Hg4Te3Se (Pmn21) | HSE06 | bulk modulus calculated with the HSE06 hybrid functional: 42 GPa | shear modulus (HSE06): 15 GPa | HSE06 Young's modulus: 40 GPa
Nowotny–Juza AsCdLi | HSE06 | bulk modulus calculated with the HSE06 hybrid functional: 52.4 GPa | shear modulus (HSE06): 34 GPa | HSE06 Young's modulus: 85 GPa
Bi2CoFeO6 (Cm) | HSE06 | bulk modulus calculated with the HSE06 hybrid functional: 72 GPa | modulus of elasticity in shear: 26.6 GPa | HSE06 Young's modulus: 71 GPa
ordered Cd0.75Zn0.25Te (I-42m) | HSE06+D3 | bulk modulus calculated with the HSE06 hybrid functional: 48 GPa | shear modulus (HSE06): 16 GPa | HSE06 Young's modulus: 44 GPa | average sound speed v_avg: 1.852 km/s | G_min: 9.6 GPa